| Crystal | System | Functional | Remark | Nb 3d5/2 BE (vs. E_vac of the adsorbate-free surface, one-point calibration to experiment) [eV] |
|---|---|---|---|---|
| Si(100)(2×1) with 0.5 ML OH and 0.5 ML H paired on each dimer, with OH confined to one side of the row | Nb atom (bonded to 5 Cl, and to O of the surface) of intact adsorbed NbCl5, coverage 0.85 per nm² | r2SCAN ΔSCF on r2SCAN+rVV10 geometries | its lab check passed, but had no case like this; the surface is metastable, as it has a lower form; its calibration, in a metal, may not carry over; less sure, as electrons probably drifted into a level that the hole pulls down; less sure for a transition metal in a compound | 211.30 |